Ca1 H1 Si1 (0001) in R-3m | r2SCAN meta-GGA (remark: on (0001), next to Ca and Si) | dissociative adsorption barrier of gas-phase H2 (r2SCAN) 0.371 eV | E_TS(H2 dissociation, r²SCAN) 0.37 eV
As2 Ni2 Sr1 in I4/mmm | r2SCAN meta-GGA | net spin moment 0.00 μB/atom